Computed values

When the gas-phase dissociation SiH(NEt2)2⁺ → Si(NEt2)2 + H⁺ is calculated with ωB97M-V//ωB97X-D3(BJ) (remark: not checked against measurements), the 0 K dissociation energy is 10.13 eV.
We ran ωB97M-V//ωB97X-D3(BJ) on the Br⁻ + Ir(CO)2 dissociation channel of isolated IrBr(CO)2⁻ (remark: not checked against measurements) and found that its 0 K dissociation energy is 2.04 eV.
We ran ωB97M-V//ωB97X-D3(BJ) on the gas-phase dissociation HfCp2(OH)2⁺ → HfCp2(OH)⁺ + OH (remark: not checked against measurements) and found that its 0 K dissociation energy is 2.54 eV.
We ran ωB97M-V//ωB97X-D3(BJ) on the gas-phase dissociation Ta(iPr)Cl4⁺ → TaCl4⁺ + iPr (remark: not checked against measurements) and found that its 0 K dissociation energy is 0.84 eV.
We ran ωB97M-V//ωB97X-D3(BJ) on the gas-phase dissociation ZnMe(nBu)⁺ → ZnMe⁺ + nBu (remark: not checked against measurements) and found that its 0 K dissociation energy is 1.88 eV.
When the reaction Sb(CF3)Cl2⁺(g) → SbCl2⁺(g) + CF3(g) is calculated with ωB97M-V//ωB97X-D3(BJ) (remark: not checked against measurements), the 0 K dissociation energy is 0.73 eV.
We ran ωB97M-V//ωB97X-D3(BJ) on the gas-phase dissociation MoO(OMe)2⁻ → MoO(OMe)⁻ + OCH3 (remark: not checked against measurements) and found that its 0 K dissociation energy is 3.89 eV.
When the gas-phase dissociation ZnCl(NEtMe)⁺ → ZnCl + NEtMe⁺ (rearranged) is calculated with ωB97M-V//ωB97X-D3(BJ) (remark: not checked against measurements), the 0 K dissociation energy is 0.29 eV.
We ran ωB97M-V//ωB97X-D3(BJ) on the gas-phase dissociation PtMe2⁻ → PtMe⁻ + CH3 (remark: not checked against measurements) and found that its 0 K dissociation energy is 2.28 eV.
When the gas-phase dissociation CoHF2⁺ (rearranged) → CoHF⁺ + F is calculated with ωB97M-V//ωB97X-D3(BJ) (remark: not checked against measurements; spin-contaminated), the 0 K dissociation energy is 6.14 eV.
We ran ωB97M-V//ωB97X-D3(BJ) on the gas-phase dissociation GaMe2(NSi2H6)⁻ → GaMe2⁻ + NSi2H6 (remark: not checked against measurements) and found that its 0 K dissociation energy is 3.63 eV.
We ran ωB97M-V//ωB97X-D3(BJ) on the gas-phase dissociation Hf(NMe2)(OH)3⁺ → Hf(NMe2)(OH)2 + OH⁺ (remark: not checked against measurements) and found that its 0 K dissociation energy is 11.22 eV.
We ran ωB97M-V//ωB97X-D3(BJ) on the gas-phase dissociation Ta(vinyl)Cl4⁺ (rearranged) → Ta(vinyl)Cl3 + Cl⁺ (remark: not checked against measurements) and found that its 0 K dissociation energy is 7.84 eV.
We ran ωB97M-V//ωB97X-D3(BJ) on gas-phase cleavage of the parent ion PdO(OH)⁺ into the fragment ion Pd(OH)⁺ and atomic O (remark: not checked against measurements; unsure, as CCSD(T) disagrees; spin-contaminated) and found that its 0 K dissociation energy is 1.49 eV.
When the gas-phase dissociation SiF(OEt)⁺ → Si(OEt) + F⁺ is calculated with ωB97M-V//ωB97X-D3(BJ) (remark: not checked against measurements), the 0 K dissociation energy is 14.61 eV.
We ran ωB97M-V//ωB97X-D3(BJ) on the Br⁻ + SiFBr dissociation channel of isolated SiFBr2⁻ (remark: not checked against measurements) and found that its 0 K dissociation energy is 1.72 eV.
We ran ωB97M-V//ωB97X-D3(BJ) on gas-phase cleavage of the parent ion AlHF2⁺ into the fragment ion AlF2⁺ and atomic H (remark: not checked against measurements) and found that its 0 K dissociation energy is 0.32 eV.
We ran ωB97M-V//ωB97X-D3(BJ) on the gas-phase dissociation SiH(NEt2)2⁻ → SiH(NEt2) + NEt2⁻ (remark: not checked against measurements) and found that its 0 K dissociation energy is 2.57 eV.
When the gas-phase dissociation Ta(iPr)Cl4⁺ → TaCl4 + iPr⁺ is calculated with ωB97M-V//ωB97X-D3(BJ) (remark: not checked against measurements), the 0 K dissociation energy is 0.82 eV.
When the gas-phase fragmentation of the loose ion–neutral complex BH2(NH3)⁻ to H⁻ + BH(NH3) is calculated with ωB97M-V//ωB97X-D3(BJ) (remark: not checked against measurements; a ground state's spin is unsure), the 0 K dissociation energy is 4.99 eV.
When Fe(OH)2⁺ → OH⁺ + Fe(OH) (gas phase) is calculated with ωB97M-V//ωB97X-D3(BJ) (remark: not checked against measurements; a ground state's spin is unsure), the 0 K dissociation energy is 8.47 eV.
When the gas-phase dissociation CH3CF2⁺ → CH3CF⁺ + F (parent molecule: 1,1-difluoroethyl radical) is calculated with ωB97M-V//ωB97X-D3(BJ) (remark: not checked against measurements), the 0 K dissociation energy is 5.93 eV.
We ran ωB97M-V//ωB97X-D3(BJ) on the gas-phase dissociation Si(SiMe3)Cl3⁻ → SiCl3⁻ + SiMe3 (remark: not checked against measurements) and found that its 0 K dissociation energy is 1.02 eV.
We ran ωB97M-V//ωB97X-D3(BJ) on the gas-phase dissociation CF3SH⁻ (in loosely held pieces) → CF3 + SH⁻ (parent molecule: trifluoromethanethiol) (remark: not checked against measurements) and found that its 0 K dissociation energy is 1.84 eV.